solid Hf(C5H5)2(OMe)Cl, molecular crystal, space group Pbca, 8 formula units per primitive cell, hypothetical packing copied from the Ti analogue | rev-vdW-DF2 | average Hf–Cl bond length 2.462 angstrom | average Hf–O bond length 1.941 angstrom | average Hf–C bond length 2.514 angstrom | shortest intermolecular C···H distance 2.68 angstrom | smallest intermolecular C–C separation 3.27 angstrom | shortest intermolecular Cl···H distance 2.75 angstrom